KScTi2O6 [Fm-3m, No. 225] was studied in LDA (VWN), where its calculated direct gap E_g,dir equals 1.139 eV.
Within rVV10, PdPtSe4O10 [P-1, No. 2] (+1.6% uniaxial strain along [001]) is found to have a calculated direct gap E_g,dir of 0.738 eV.